DFT results

At the LDA level, a neutral missing Sn atom (VSn) (site 1 of 5) in Sn$_5$Ge$_{11}$ (P1) (periodic cell with 48 atoms) shows a N(E) within ~0.4 eV of E$_F$ of 0.174 states/eV per atom.
At the r²SCAN+D3(BJ) level, TaNbMoWSe$_8$ (Pm) (remark: doubtful: the cells may differ in a second way, such as a distortion that only some of them made, so their differences needn't come from the stated change) shows a N(E) within ~0.4 eV of E$_F$ of 0.355 states/eV per atom and an alloy formation enthalpy from the Pm parent compounds Nb$_2$MoWSe$_8$ and Ta$_2$MoWSe$_8$ of -1.483 meV per atom.
At the r2SCAN level, a neutral missing Zn atom (VZn) (site 2 of 2) in Hf$_4$CuZn$_3$ (P4/mmm) (periodic cell with 32 atoms) shows a N(E) within ~0.4 eV of E$_F$ of 0.760 states/eV per atom.
At the MS-B86bl level, a neutral Hf vacancy (14-fold site) in Hf5Zn3 (P4/mmm) (32-atom cell) shows a N(E) within ~0.4 eV of E$_F$ of 0.720 states/eV per atom.